polar orthorhombic (Pca21) HfO2 with Al on 12.5% of the cation sites and compensating vacancies on 3.12% of the O sites (clamped to the polar phase's (111) plane at -2% biaxial strain, in its own lowest orientation, one quasi-random Hf28Al4O62 cell) was studied in LDA (remark: not checked against measurements; a more distorted form of the stress-free polar phase is lower), where its energy difference from the polar Pca2_1 film, E − E_film(Pca2_1) equals 0.0 meV per formula unit.